Simulation summary

cubic pyrochlore Pb2Ta2O7 by DFT-PBE => density 9.321 g cm⁻³, avg. NN distance rNN 2.106 Å, a-axis lattice constant 10.82 Å, average distance from the Pb site to its 2 nearest neighbors 2.342 Å
WSeTe (space group P-6m2), biaxially strained by +2% in the (0001) plane by PET-OMat-S+D3(BJ) (machine-learned potential) => E_strain 10.43 meV/atom, average in-plane stress (tensile positive) 3.640 GPa